DFT results

monoclinic dicopper tin trisulfide; r2SCAN; density ρ 4.74 g/cc; energy above the lowest-energy combination of other phases 19 meV atom⁻¹; cohesive energy of the solid 3.74 eV atom⁻¹; vs lab value: density = 4.708 g/cm³ (monoclinic, X-ray density)